DFT results

Hf2ZrNiPd3As4 (space group Pm)
functional: r2SCAN
electron occupation of the 5d subshell per hafnium atom: 3.0
normalized first moment of the occupied Hf 5d projected density of states about E_F: -3.32 eV
electron occupation of the 4d subshell per zirconium atom: 3.1
normalized first moment of the occupied Zr 4d projected density of states about E_F: -3.03 eV
electron occupation of the 3d subshell per nickel atom: 8.9
normalized first moment of the occupied Ni 3d projected density of states about E_F: -2.18 eV

Y2SeBr2 (space group R-3m)
functional: r²SCAN+rVV10
electron occupation of the 4d subshell per yttrium atom: 2.1
normalized first moment of the occupied Y 4d projected density of states about E_F: -3.77 eV
electron occupation of the 4p subshell per selenium atom: 4.5
normalized first moment of the occupied Se 4p projected density of states about E_F: -5.64 eV
electron occupation of the 4p subshell per bromine atom: 5.3
normalized first moment of the occupied Br 4p projected density of states about E_F: -5.48 eV

ordered Na0.5Li0.5BNH5 (space group P-1)
functional: r²SCAN+rVV10
electron occupation of the 2p subshell per boron atom: 2.4
DOS-weighted average of E − E_VBM over occupied B 2p states: -2.80 eV
electron occupation of the 2p subshell per nitrogen atom: 4.3
DOS-weighted average of E − E_VBM over occupied N 2p states: -3.96 eV
electron occupation of the 1s subshell per hydrogen atom: 0.8
DOS-weighted average of E − E_VBM over occupied H 1s states: -3.94 eV

Sr2Ag4Sn3Bi (space group P-4m2)
functional: r2SCAN
electron occupation of the 4d subshell per silver atom: 9.8
normalized first moment of the occupied Ag 4d projected density of states about E_F: -5.06 eV
electron occupation of the 5s subshell per tin atom: 1.7
normalized first moment of the occupied Sn 5s projected density of states about E_F: -7.29 eV
electron occupation of the 5p subshell per tin atom: 3.4
normalized first moment of the occupied Sn 5p projected density of states about E_F: -2.28 eV

Ta3Mo(PO4)6 (space group R3)
functional: r²SCAN+U
electron occupation of the 5d subshell per tantalum atom: 2.3
DOS-weighted average of E − E_VBM over occupied Ta 5d states: -6.47 eV
electron occupation of the 4d subshell per molybdenum atom: 4.0
DOS-weighted average of E − E_VBM over occupied Mo 4d states: -2.42 eV
electron occupation of the 3p subshell per phosphorus atom: 1.0
DOS-weighted average of E − E_VBM over occupied P 3p states: -6.95 eV

Na3Ba2SrBiSb2 (space group Amm2)
functional: r²SCAN+rVV10
electron occupation of the 5s subshell per antimony atom: 1.8
DOS-weighted average of E − E_VBM over occupied Sb 5s states: -7.89 eV
electron occupation of the 5p subshell per antimony atom: 4.9
DOS-weighted average of E − E_VBM over occupied Sb 5p states: -1.03 eV

GdCoGe (space group Pnma)
functional: r2SCAN
electron occupation of the 4s subshell per germanium atom: 1.4
normalized first moment of the occupied Ge 4s projected density of states about E_F: -8.95 eV
electron occupation of the 4p subshell per germanium atom: 3.1
normalized first moment of the occupied Ge 4p projected density of states about E_F: -2.81 eV

Sr2EuCu2RuO8 (space group P4/mmm)
functional: r²SCAN+U
electron occupation of the 5d subshell per europium atom: 1.2
DOS-weighted average of E − E_VBM over occupied Eu 5d states: -3.39 eV
electron occupation of the 4f subshell per europium atom: 6.3
DOS-weighted average of E − E_VBM over occupied Eu 4f states: -1.11 eV
electron occupation of the 3d subshell per copper atom: 9.2
DOS-weighted average of E − E_VBM over occupied Cu 3d states: -3.75 eV